RePd5 (Cmmm), -2.4% biaxial strain in the (001) plane by PET-OMat-S (machine-learned potential) -> volume 14.8 Å³/atom
MgBr2 (#225) by DFT (r2SCAN) -> volume 26.1 Å³/atom